First-principles data

When V(Ge)^0 (site 4 of 6) in triclinic Ge6Sn (P-1, No. 2) (28-atom host supercell, Ge-rich regime) is calculated with LDA (remark: doubtful: a label or description may not fit the structure that was computed), the defect formation energy is 1.68 eV.

We ran HSE06 on V(Ta)^0 in tetragonal BiPd6Ta (P4/mmm, No. 123) (32-atom supercell, referenced to the pure elements) (remark: doubtful: it includes the strain energy of another functional's geometry) and found that its defect formation energy is 1.70 eV.

When V(Al)^0 in trigonal Al2CoF9 (P-3m1, No. 164) (36-atom supercell, referenced to the pure elements) is calculated with PBEsol, the defect formation energy is 14.66 eV.

When a neutral Sr vacancy (site 2 of 2) in Sr3Ta2TiO9 (P-3m1) (30-atom cell, from the pure elements) is calculated with SevenNet-l3i5 (machine-learned potential), the defect formation energy is 2.00 eV.